First-principles data

Calculations on Ti at an interstitial site (Ti_i) in InAl3As4 (P-43m, cubic) (chemically ordered alloy) with HSE06 yield a Ti–As nearest-neighbour bond length for charge +3 of 2.45 Å, a Ti–Al nearest-neighbour bond length for charge +2 of 2.71 Å and a Ti–Al nearest-neighbour bond length for charge +1 of 2.66 Å.